DFT results

r2SCAN run on monoclinic SnTaO3 in C2 finished: bulk/shear modulus ratio = 1.92, vl = 4.19 km/s, shear wave velocity = 2.32 km/s, Debye velocity = 2.58 km/s, Debye temp. = 301 K, κph,min = 0.75 W m⁻¹ K⁻¹
r2SCAN+rVV10 run on monoclinic CrTeS4 in P2/m finished: bulk/shear modulus ratio = 1.41, vl = 4.31 km/s, shear wave velocity = 2.60 km/s, Debye velocity = 2.88 km/s, Debye temp. = 310 K, κph,min = 0.69 W m⁻¹ K⁻¹
r2SCAN run on orthorhombic MgPtCuAu in Pmmm (remark: metallic, and in good metals electrons carry most of the heat) finished: bulk/shear modulus ratio = 2.35, vl = 4.22 km/s, shear wave velocity = 2.20 km/s, Debye velocity = 2.46 km/s, Debye temp. = 297 K, κph,min = 0.79 W m⁻¹ K⁻¹
r2SCAN run on orthorhombic Ag4ZnAl in Cmmm (remark: metallic, and in good metals electrons carry most of the heat) finished: bulk/shear modulus ratio = 4.54, vl = 3.95 km/s, shear wave velocity = 1.63 km/s, Debye velocity = 1.85 km/s, Debye temp. = 217 K, κph,min = 0.63 W m⁻¹ K⁻¹
r2SCAN run on rhombohedral Sc4NiIrCu2 in R-3m (remark: metallic, and in good metals electrons carry most of the heat) finished: bulk/shear modulus ratio = 2.39, vl = 5.11 km/s, shear wave velocity = 2.65 km/s, Debye velocity = 2.96 km/s, Debye temp. = 346 K, κph,min = 0.89 W m⁻¹ K⁻¹
r2SCAN run on rhombohedral GdTi6Sn4 in R-3m (remark: metallic, and in good metals electrons carry most of the heat) finished: bulk/shear modulus ratio = 1.80, vl = 5.07 km/s, shear wave velocity = 2.86 km/s, Debye velocity = 3.18 km/s, Debye temp. = 347 K, κph,min = 0.81 W m⁻¹ K⁻¹
r2SCAN+rVV10 run on monoclinic tetrafluoromethane in C2/c finished: bulk/shear modulus ratio = 1.86, vl = 2.66 km/s, shear wave velocity = 1.49 km/s, Debye velocity = 1.66 km/s, Debye temp. = 216 K, κph,min = 0.60 W m⁻¹ K⁻¹
r2SCAN run on tetragonal Sr2Pd3AgGa4 in P-4m2 (remark: metallic, and in good metals electrons carry most of the heat) finished: bulk/shear modulus ratio = 4.21, vl = 3.87 km/s, shear wave velocity = 1.64 km/s, Debye velocity = 1.86 km/s, Debye temp. = 203 K, κph,min = 0.53 W m⁻¹ K⁻¹